Compound & Space group & System & Theory & Remark & Result \\
\hline
zinc-blende-type Zn₀.₆₇Mg₀.₃₃O alloyed with Al, with cation-site fractions of 4.17% Al and 2.08% compensating vacancies & - & fully relaxed, single Zn₂₉Mg₁₆Al₂O₄₈ SQS & DFT (LDA) & not checked against measurements & a-axis length 4.491 Å \\
layered hexagonal (held flat) AlN with Sb on 4.17% of the cation sites & - & stress-free, one quasi-random Al46Sb2N48 cell & r2SCAN+rVV10 & not checked against measurements & a-axis length 3.319 Å; cell parameter c 4.192 Å \\
perovskite BaTiO3 with 6 Ca for Ba and 6 Zr for Ti in 8 formula units & - & one quasi-random cell, stress-free, space group Cc, pseudocubic axes a ≤ b ≤ c & DFT (LDA) & not checked against measurements & unit-cell dimension a 3.960 Å; unit-cell dimension b 3.960 Å; unit-cell edge length c 3.987 Å; V/f.u. 62.52 Å^3 \\
zinc-blende-type ZnO alloyed with La, with cation-site fractions of 12.5% La and 6.25% compensating vacancies & - & fully relaxed, single Zn₃₉La₆O₄₈ SQS & DFT (PBEsol) & not checked against measurements & a-axis length 4.603 Å \\
perovskite BaZrO₃ with 1 In and 1 Nb both substituting for Zr per 8 formula units & - & most favorable arrangement found, cell and ions relaxed, space group P1̄, referred to pseudo-cubic axes a ≤ b ≤ c & r2SCAN+rVV10 & not checked against measurements; its symmetry isn't settled & unit-cell dimension a 4.179 Å; unit-cell dimension b 4.180 Å; unit-cell edge length c 4.190 Å; V/f.u. 73.19 Å^3; mean octahedron–anion–octahedron bond angle 178.2 ° \\
AlN, layered hexagonal, buckling suppressed by constraint, cation-site dopants Mg (8.33%) and Ti (8.33%) & - & in-plane lattice fixed to that of wurtzite (0001) at +2% biaxial strain, one Al₄₀Mg₄Ti₄N₄₈ special quasirandom structure & r2SCAN+rVV10 & not checked against measurements & a-axis length 3.210 Å; cell parameter c 4.309 Å \\
BaTiO₃ perovskite (1 Y replacing Ti, 1 H interstitial, 8-f.u. cell) & - & most stable configuration found, fully relaxed, P1 symmetry, pseudocubic a ≤ b ≤ c & DFT (PBEsol) & not checked against measurements & unit-cell dimension a 4.006 Å; unit-cell dimension b 4.054 Å; unit-cell edge length c 4.122 Å; V/f.u. 66.94 Å^3; mean octahedron–anion–octahedron bond angle 170.6 °; largest absolute difference between a cell angle and 90° 0.3 ° \\
CaO & Fm-3m & - & DFT (PBEsol) & - & unit cell dimension a 4.764 Å \\
Mg-Si codoped zincblende Al₀.₆₇Sc₀.₃₃N with 4.17% and 4.17% of the cations replaced, respectively & - & fully relaxed, single Al₂₈Sc₁₆Si₂Mg₂N₄₈ SQS & r2SCAN+rVV10 & not checked against measurements & a-axis length 4.534 Å \\
Sn-substituted ZnO in the rocksalt structure (cation-site occupancy: 4.17% Sn, 4.17% compensating vacancies) & - & fully relaxed, single Zn₄₄Sn₂O₄₈ SQS & DFT (PBEsol) & not checked against measurements & a-axis length 4.279 Å \\
Be-Zr codoped zincblende AlN with 12.5% and 12.5% of the cations replaced, respectively & - & fully relaxed, single Al₃₆Be₆Zr₆N₄₈ SQS & DFT (r2SCAN) & not checked against measurements & a-axis length 4.409 Å \\
zincblende GaN with 25% Nd cation substitution & - & fully relaxed, single Ga₃₆Nd₁₂N₄₈ SQS & DFT (PBEsol) & not checked against measurements & a-axis length 4.722 Å \\
AlN, layered hexagonal, buckling suppressed by constraint, cation-site dopants Ga (8.33%) and Lu (8.33%) & - & fully relaxed, single Al₄₀Ga₄Lu₄N₄₈ SQS & DFT (LDA) & not checked against measurements & a-axis length 3.331 Å; cell parameter c 4.202 Å \\
zinc blende Zn₀.₆₇Mg₀.₃₃O:Se with Se on 4.17% of anion sites & - & fully relaxed, single Zn₃₂Mg₁₆O₄₆Se₂ SQS & DFT (LDA) & not checked against measurements & a-axis length 4.538 Å \\
cation-codoped polar orthorhombic HfO₂ containing Ca (6.25% of cation sites) and Ta (12.5% of cation sites) & - & fully relaxed, single Hf₂₆Ta₄Ca₂O₆₄ SQS & DFT (LDA) & not checked against measurements & a-axis length 5.179 Å; cell length b 4.974 Å; cell parameter c 5.016 Å \\
layered hexagonal (held flat) Al₀.₇₅Sc₀.₂₅N with P on 2.08% of the anion sites & - & fully relaxed, single Al₃₆Sc₁₂PN₄₇ SQS & DFT (LDA) & not checked against measurements & a-axis length 3.384 Å; cell parameter c 4.250 Å \\
anatase TiO₂/SiO₂ (100) superlattice & - & 2 and 1 cation planes in turn, stress-free, space group P1, the ideal anatase cell's axes & DFT (PBEsol) & not checked against measurements & unit-cell dimension a 3.505 Å; unit-cell dimension b 3.766 Å; unit-cell edge length c 10.070 Å; V/f.u. 33.22 Å^3; largest absolute difference between a cell angle and 90° 0.5 ° \\
cation-codoped polar orthorhombic ZrO₂ containing Mg (6.25% of cation sites) and Nb (12.5% of cation sites) & - & fully relaxed, single Zr₂₆Nb₄Mg₂O₆₄ SQS & hybrid DFT (HSE06) & not checked against measurements & a-axis length 5.262 Å; cell length b 5.024 Å; cell parameter c 5.062 Å \\
Ti-substituted Pca2₁ Hf₀.₇₅Zr₀.₂₅O₂, 3.12% of cation sites & - & fully relaxed, single Hf₂₃Zr₈TiO₆₄ SQS & DFT (LDA) & not checked against measurements & a-axis length 5.184 Å; cell length b 4.977 Å; cell parameter c 4.998 Å \\
Zn/Si co-doped rocksalt Al₀.₆₇Sc₀.₃₃N with 2.08% Zn and 2.08% Si on the cation sites & - & fully relaxed, single Al₃₀Sc₁₆SiZnN₄₈ SQS & DFT (PBEsol) & not checked against measurements & a-axis length 4.213 Å \\
(Dy, F) co-doped rutile TiO₂ with 1 Dy replacing Ti and 1 F replacing O in 16 formula units & - & lowest-energy configuration found, relaxed to zero stress, space group Cm, parent rutile axes with a ≤ b & DFT (LDA) & not checked against measurements; the rutile cell can't hold a distortion that may lower it & unit-cell dimension a 4.572 Å; unit-cell dimension b 4.575 Å; unit-cell edge length c 2.967 Å; V/f.u. 31.03 Å^3; largest absolute difference between a cell angle and 90° 1.0 ° \\
Ca/Ti co-doped rocksalt Al₀.₆₇Sc₀.₃₃N with 4.17% Ca and 4.17% Ti on the cation sites & - & fully relaxed, single Al₂₈Sc₁₆Ti₂Ca₂N₄₈ SQS & DFT (PBEsol) & not checked against measurements & a-axis length 4.254 Å \\
layered hexagonal phase of Al₀.₇₅Sc₀.₂₅N with silicon on 6.25% of the cation sites and a compensating cation-vacancy concentration of 2.08% of those sites, constrained to stay flat & - & in-plane lattice fixed to that of wurtzite (0001) at -2% biaxial strain, one Al₃₂Sc₁₂Si₃N₄₈ special quasirandom structure & r2SCAN+rVV10 & not checked against measurements & a-axis length 3.148 Å; cell parameter c 4.627 Å \\
rock salt GaN with Zn on 12.5% of the cation sites and W on 4.17% of the cation sites & - & stress-free, one quasi-random Ga40Zn6W2N48 cell & DFT (LDA) & not checked against measurements & a-axis length 4.210 Å \\